Calculated properties

With PBE+D3(BJ), we obtain for a freestanding sheet of hexagonal niobium disulfide [P6_3/mmc] (thickness of 2 layers) a density of states within about 0.2 eV of the Fermi level of 0.830 states/eV per atom.
Calculations on the (100) orthorhombic Si2CGe surface [Pmn2_1] (d_slab = 5.0 Å) with PBEsol yield a density of states within about 0.2 eV of the Fermi level of 0.448 states/eV per atom.
Calculations on the (11-20) trigonal Ga2CO surface [P3m1] (d_slab = 6.7 Å) with PBE (remark: doubtful) yield a density of states within about 0.2 eV of the Fermi level of 0.079 states/eV per atom.
Calculations on the (10-10) trigonal VMoN2 surface [P-3m1] (d_slab = 7.2 Å) with r2SCAN yield a density of states within about 0.2 eV of the Fermi level of 0.593 states/eV per atom.
Calculations on tetragonal WMoSi4 [P4/mmm] with PBEsol yield a density of states within about 0.2 eV of the Fermi level of 0.086 states/eV per atom.
With r2SCAN, we obtain for the (100) orthorhombic silver metagermanate surface [Pmmn] (d_slab = 4.6 Å) a density of states within about 0.2 eV of the Fermi level of 0.223 states/eV per atom.
Calculations on the (110) surface of MoGeSi [C2/m] (9.0 Å film) with r2SCAN yield a density of states within about 0.2 eV of the Fermi level of 0.486 states/eV per atom.
Calculations on HfCoNiSi2 [I-4m2] with LDA yield a density of states within about 0.2 eV of the Fermi level of 0.749 states/eV per atom and a largest spin moment on one atom of 0.000 μB.
Calculations on the (101) tetragonal ditantalum silicide surface [I4/mcm] (d_slab = 9.7 Å) with LDA yield a density of states within about 0.2 eV of the Fermi level of 0.821 states/eV per atom.
With PBE+rVV10L, we obtain for the (11-20) surface of WC-type MoN [P-6m2] (8.6 Å film) a density of states within about 0.2 eV of the Fermi level of 0.606 states/eV per atom.
With PBE, we obtain for the (110) cubic Nb3W surface [Fm-3m] (d_slab = 4.6 Å) a density of states within about 0.2 eV of the Fermi level of 1.407 states/eV per atom.
Calculations on monoclinic Nb3Mo4 [C2/m] with LDA yield a density of states within about 0.2 eV of the Fermi level of 0.540 states/eV per atom.
With WC, we obtain for the (10-10) surface of TiCuSb [P63/mmc] (7.8 Å film) a density of states within about 0.2 eV of the Fermi level of 0.871 states/eV per atom.
With PBE, we obtain for the (001) MnP-type nickel monosilicide surface (d_slab = 14.1 Å) a density of states within about 0.2 eV of the Fermi level of 0.421 states/eV per atom.
Calculations on the (110) surface of Hf2Pd [I4/mmm] (4.6 Å film) with r2SCAN yield a density of states within about 0.2 eV of the Fermi level of 1.070 states/eV per atom.
With PBEsol, we obtain for the (10-11) rhombohedral GST124 surface [R-3m] (d_slab = 11.0 Å) (remark: doubtful) a density of states within about 0.2 eV of the Fermi level of 0.218 states/eV per atom.
With optB88-vdW, we obtain for the (111) cubic La3Mg surface [Pm-3m] (d_slab = 11.6 Å) a density of states within about 0.2 eV of the Fermi level of 1.388 states/eV per atom.
Calculations on the (010) orthorhombic zirconium ruthenium phosphide surface [Pnma] (d_slab = 5.8 Å) with r2SCAN yield a density of states within about 0.2 eV of the Fermi level of 0.565 states/eV per atom.
With r2SCAN, we obtain for the (100) surface of ThBiSe [P4/nmm] (10.8 Å film) a density of states within about 0.2 eV of the Fermi level of 0.472 states/eV per atom.
Calculations on a freestanding sheet of orthorhombic copper monotelluride (thickness of 2 layers) with r2SCAN yield a density of states within about 0.2 eV of the Fermi level of 0.354 states/eV per atom.
Calculations on orthorhombic AlB2N2P [Imm2] with PBEsol yield a density of states within about 0.2 eV of the Fermi level of 0.180 states/eV per atom.
Calculations on a (0001)-oriented film of Pt2Rh (slab thickness ca. 14 Å, Miller indices {111} in the underlying cubic lattice, Au substitution at the outermost Pt positions) with PBE yield a density of states within about 0.2 eV of the Fermi level of 1.592 states/eV per atom.
Calculations on a freestanding sheet of monoclinic NbWO4 [Cm] (thickness of 2 layers) with PBE yield a density of states within about 0.2 eV of the Fermi level of 0.329 states/eV per atom.
Calculations on the (001) rocksalt zirconium carbide surface [Fm-3m] (d_slab = 14.0 Å) with LDA yield a density of states within about 0.2 eV of the Fermi level of 0.165 states/eV per atom.
With PBE+D3(BJ), we obtain for a freestanding sheet of monoclinic ReMoS2Se2 [C2/m] (thickness of 2 layers) a density of states within about 0.2 eV of the Fermi level of 0.413 states/eV per atom.
With r2SCAN, we obtain for PbSrNb2O6 [I-42m] a density of states within about 0.2 eV of the Fermi level of 0.329 states/eV per atom.
With PBE, we obtain for monoclinic NiAg2Cu2Al5 [Cm] a density of states within about 0.2 eV of the Fermi level of 0.243 states/eV per atom.
With r2SCAN, we obtain for C54-titanium disilicide a density of states within about 0.2 eV of the Fermi level of 0.345 states/eV per atom.
With LDA, we obtain for the (10-10) hexagonal palladium(II) selenide surface [P6_3/mmc] (d_slab = 9.9 Å) a density of states within about 0.2 eV of the Fermi level of 0.566 states/eV per atom.
With PBEsol, we obtain for orthorhombic NiAl2 [Immm] a density of states within about 0.2 eV of the Fermi level of 0.271 states/eV per atom and a mean Fermi velocity of 7.600 10⁵ m/s.
Calculations on a freestanding sheet of 2H-tantalum disulfide (thickness of 3 layers) with WC yield a density of states within about 0.2 eV of the Fermi level of 0.726 states/eV per atom.
Calculations on monoclinic zirconium triselenide [P2_1/m] with optB86b-vdW yield a density of states within about 0.2 eV of the Fermi level of 0.101 states/eV per atom.